Within GGA-PBEsol, MnFe3 [P63/mmc] (remark: doubtful) is found to have a transverse wave speed c_T in a polycrystalline solid of 4.508 km/s and a Debye temperature Θ_D from the average sound velocity of 687.1 K.

D019 MoCo3 [P63/mmc] (-3% uniaxial strain along [1-100]) was studied in PBEsol+DMFT, where its maximum dynamically screened moment of a d shell in the paramagnetic state equals 0.242 μ_B, its highest instantaneous on-site magnetic moment of the d electrons equals 1.761 μ_B and its quasiparticle mass renormalization equals 1.514.